compound  system  theory  remark  result
SiHI2 adsorbed on Si-terminated IrSi(011) (axes b < a < c) precovered with 2.5 CH2CHCH2 per nm²  slab area 1.57 × 10⁻¹⁴ cm² per cell  RPBE//rev-vdW-DF2  the same calculation in rev-vdW-DF2 missed its lab check on clean surfaces; the layer rearranges into a higher form than its reference, and a lower one may exist  formation energy (against HI(g), SiH4(g) and H2(g)) -1.62 eV
Ru(EtCp) adsorbed on Al/Ru-terminated RuAl(110)  -  r²SCAN+rVV10//rev-vdW-DF2  the same calculation in rev-vdW-DF2 missed its lab check; the slab's lower magnetic state isn't used  formation energy (against Ru(s), CH4(g) and H2(g)) 6.47 eV
a Ga vacancy near the interface of HfO2 on GaAs(110)  3.3 Å into the GaAs from interface 2, the lower (110) face of GaAs against HfO2, at a site bonded to 4 As, Fermi level at the VBM of GaAs, against α-Ga  r2SCAN  one site in one model; includes a wider rearrangement of the stack; not converged with the cell's size; not checked against measurements  formation energy (charge +2) 3.50 eV
Si(CH3)2_ads on platinum (111)  -  rev-vdW-DF2  this method missed its lab check  formation energy (against CH4(g), SiH4(g) and H2(g)) -1.69 eV
SiH2I adsorbed on Ni-terminated δ-Ni2Si(100) (axes b < a < c) precovered with 5.7 CO per nm²  1.05 nm² cell  optB88-vdW//rev-vdW-DF2  the same calculation in rev-vdW-DF2 missed its lab check on clean surfaces; the layer rearranges into a higher form than its reference, and a lower one may exist  formation energy (against SiH4(g), HI(g) and H2(g)) -2.26 eV
CH3O adsorbed on Ir(211) precovered with 1.6 (MeCp) per nm²  1.82 nm² cell  RPBE//rev-vdW-DF2  the same calculation in rev-vdW-DF2 missed its lab check on clean surfaces  formation energy (against CH4(g), H2O(g) and H2(g)) 1.18 eV
adsorbed CHOH on Mo(321) with preadsorbed CH2CHCH2 at 2.7 per nm²  slab area 1.11 × 10⁻¹⁴ cm² per cell  r²SCAN+rVV10//rev-vdW-DF2  the same calculation in rev-vdW-DF2 missed its lab check on clean surfaces  formation energy (against CH4(g), H2O(g) and H2(g)) 1.22 eV; change in adsorption energy from the clean surface (positive if weaker) 0.19 eV
an O vacancy in amorphous In-Al oxide (In:Al = 2:1)  mean over sites, Fermi level at the conduction band minimum, against ½O2  DD-PBE0  a learned potential made the glass; not checked against measurements  formation energy (charge +2) 4.02 eV
AlH(MeCp) adsorbed on Al-terminated D023-ZrAl3(110)  -  RPBE//rev-vdW-DF2  the same calculation in rev-vdW-DF2 missed its lab check  formation energy (against Al(s), CH4(g) and H2(g)) 6.66 eV
CH2CCH adsorbed on tetragonal MoSi2(110) with mixed Mo/Si termination  -  RPBE//rev-vdW-DF2  the same calculation in rev-vdW-DF2 missed its lab check  formation energy (against CH4(g) and H2(g)) 3.75 eV
interstitial oxygen near the interface between amorphous HfO2 and the underlying amorphous In2O3  depth 5.0 Å in a-In2O3 from interface 2, q = +2: 2 In and 1 O neighbours, q = -2: 3 In neighbours, EF = E_VBM(a-In2O3), referenced to gas-phase O2  r2SCAN  one site in one model; the defect moves or rebonds away from this site; its depth differs with its charge; not checked against measurements  formation energy (charge +1) 0.29 eV
H_i in the interfacial region of HfSiO4 on Si(001)  7.9 Å into the Si from interface 2, the lower (001) face of Si against HfSiO4, bonded to 2 Si at charge +1, bonded to 1 Si at charge -1, Fermi level at the VBM of Si, against H2 molecules  r2SCAN  one site in one model; not checked against measurements  formation energy (charge +1) 1.06 eV; formation energy (charge 0) 1.59 eV; formation energy (charge -1) 2.17 eV